With HSE, we obtain for La_Hf–Nb_Hf in monoclinic HfO₂ (charge -1, spin 1/2, about C1 symmetry, nucleus: Hf with 7 O at 2.06 to 2.26 Å, 3.42 Å from the atom with the most spin) (remark: hardly checked against measurements for such a metal; the isotropic part lacks core polarization) a principal ¹⁷⁷Hf hyperfine value (smallest in size) of 6.12 MHz, a principal ¹⁷⁷Hf hyperfine value (middle in size) of 6.40 MHz and a principal ¹⁷⁷Hf hyperfine value (largest in size) of 6.73 MHz.